First-principles data

Crystal  Symmetry  Case  Theory  Remark  Result  experiment
ZrSiC2  P3m1  -1.2% biaxial strain in the (0001) plane  PET-OMAD-S (machine-learned potential)  -  strain energy 3.014 meV/atom; avg. in-plane stress (+ = tension) -3.155 GPa  -
Cs$_3$RbAs$_4$H$_4$  P1, triclinic  at a pressure of 1 GPa  HSE06  -  longest Cs bond length in the first coordination shell 3.084 Å; dilatation ΔV/V -9.291 %  -
Al$_2$BPAs$_2$  P3m1, trigonal  at a pressure of 3 GPa  SCAN+rVV10  -  theoretical minimum direct band gap 0.766 eV  -
PtCuAl  Ama2, orthorhombic  -  EAM (force field)  -  lowest zone-center optical phonon frequency (negative if imaginary) 80.27 cm^-1  -
YAg$_5$As  P4/mmm, tetragonal  -  MACE-MPA-0 (machine-learned potential)  -  lowest zone-center optical phonon frequency (negative if imaginary) 46.55 cm^-1  -
InGaAsP  P$\bar{4}$m2, tetragonal  [001] axis strained uniaxially by +0.75%  HSE06  -  theoretical minimum direct band gap 1.136 eV; strain energy 0.325 meV/atom; applied uniaxial stress (σ > 0 for tension) 0.575 GPa  -
NaAlI$_4$  I$\bar{4}$, tetragonal  -  PET-OMat-S (machine-learned potential)  -  shear modulus (VRH average) 1.72 GPa; VRH Young's modulus 4.35 GPa; stiffness matrix element C11 5.42 GPa; stiffness matrix element C12 0.55 GPa; stiffness matrix element C13 2.87 GPa; stiffness matrix element C33 4.47 GPa  -
Na$_2$BrCl  P4/nmm, tetragonal  superlattice period 2 + 2  r2SCAN  -  cell volume per atom 24.0 A^3/atom  -
AlIn2Te2S2  Cm  -  r2SCAN  -  formation energy -0.57 eV per atom  -
GeTaSi$_2$C$_3$Sn  Cm, monoclinic  -  LDA  doubtful: it includes the strain energy of another functional's geometry  formation energy 0.40 eV per atom  -
CaMgSn  P6$_3$mc, hexagonal  -  HSE06  -  theoretical band-gap energy 0.00 eV  -
Cd4Hg2Se2TeS3  C2  at 6 GPa  HSE06  -  longest Cd bond length in the first coordination shell 2.720 Å; dilatation ΔV/V -8.948 %  -
TaTiC  Cm, monoclinic  -  r2SCAN  -  DOS within ~0.2 eV of E$_F$ 0.694 states/eV per atom  -
Y5Pb2O12  C2/m  on the lattice of Y5Ge2O12  MACE-MPA-0 (machine-learned potential)  without LO-TO splitting  highest Γ-point phonon frequency 696 cm^-1  -
CuAgB$_2$S$_2$Se$_2$  C2, monoclinic  under biaxial strain of +1.6% in the (010) plane, other dimensions fixed  HSE06  -  theoretical minimum direct band gap 2.847 eV  -
Heusler MnCo$_2$Si  Fm$\bar{3}$m, cubic  under biaxial strain of -1% in the (001) plane  LDA  -  DOS within ~0.2 eV of E$_F$ 0.376 states/eV per atom; average Fermi velocity 4.308 10⁵ m/s; spin polarisation near the Fermi level 61.37 %; highest spin moment of any atom 2.807 μ_B  unstrained MnCo2Si (Heusler, Fm-3m): ordered moment = 3.57 μB (for Mn)
Mg$_2$CuAlSe$_4$  I$\bar{4}$2m, tetragonal  under biaxial strain of -3% in the (100) plane  PET-OMAD-S (machine-learned potential)  without LO-TO splitting  highest Γ-point phonon frequency 352 cm^-1  -
SrRuTeO$_6$  P312, trigonal  at a pressure of 20 GPa  HSE06  -  cell parameter a 5.115 Å; unit-cell edge length c 4.794 Å; calculated density 6.302 g/cm3; ⟨d$_{NN}$⟩ 1.952 Å; shortest Sr–neighbor distance in the first coordination shell 2.365 Å; longest Sr bond length in the first coordination shell 2.365 Å  -
TaCuSi$_2$  P4/nmm, tetragonal  -  r2SCAN  -  cell volume per atom 13.9 A^3/atom  -
wurtzite AlN  P6$_3$mc, hexagonal  [0001], [11$\bar{2}$0] shear strain component = +3.38%  PBEsol  -  strain energy 4.158 meV/atom; τ$_{shear}$ 3.766 GPa  -
Be$_2$Cd$_3$SSe$_4$  Imm2, orthorhombic  -  WC  -  harmonic mean of the directional hole effective masses 0.716 m0  -
Mg$_5$TiGa$_2$  C222, orthorhombic  -  PBEsol  without LO-TO splitting  highest Γ-point phonon frequency 302 cm^-1  -
MoOBr$_2$Cl$_2$  P1, triclinic  -  HSE06+D3(BJ)  -  theoretical band-gap energy 1.60 eV  -
SnWS$_3$Se  P3m1, trigonal  -  r2SCAN+rVV10  -  cell volume per atom 21.2 A^3/atom  -
Ge4Sn2SeTe5  P3m1  -  MACE-MPA-0 (machine-learned potential)  -  lowest zone-center optical phonon frequency (negative if imaginary) 24.48 cm^-1  -
Ba2CdO3  Immm  -  mTASK  doubtful  harmonic mean of the directional hole effective masses 0.982 m0  -
CaCdSi  P4/nmm, tetragonal  -  vdW-DF3-opt1  -  DOS within ~0.2 eV of E$_F$ 0.216 states/eV per atom  -
Zn$_2$SnSiAs$_4$  I$\bar{4}$2m, tetragonal  under biaxial strain of +1.6% in the (001) plane  PBEsol  -  strain energy 3.493 meV/atom; avg. in-plane stress (+ = tension) 1.489 GPa  -
Hf5Mo  Cmmm  -  WC  -  DOS within ~0.2 eV of E$_F$ 1.064 states/eV per atom  -
BaSrGa4  F-43m  -  HSE06  -  incompressibility 42 GPa  -
LaZnGa2  R-3m  on the lattice of LaAuGa2  HSE03  -  DOS within ~0.2 eV of E$_F$ 0.336 states/eV per atom; average Fermi velocity 6.248 10⁵ m/s  -
Ca$_2$LaSe$_3$  Immm, orthorhombic  -  PBEsol  -  cell volume per atom 26.0 A^3/atom  -